| formula | symmetry | functional | remark | E$_{mix}$ (ref. Ti$_3$InN and Ti$_3$GaN, both Pm$\bar{3}$m) [meV/atom] |
|---|---|---|---|---|
| cubic Ti$_6$InGaN$_2$ | Fm$\bar{3}$m | HSE | doubtful: the cell and its end members may not have kept one structure | 8.276 |